First-principles data

TlGa4I5 (#71); r2SCAN+rVV10; minimum gallium–iodine bond distance d_min 3.21 angstrom; minimum thallium–iodine bond distance d_min 3.31 angstrom
Zr4GaN2 (#63); r²SCAN; g(EF) 0.34 per eV per atom
Mn2Co2NiPtGa2 (P-4m2); r²SCAN; logarithmic volume derivative of the magnetic moment 0.47; bulk modulus B 177 GPa
double perovskite Ca2CrTaO6; r2SCAN+U; average electron effective mass 0.93 m0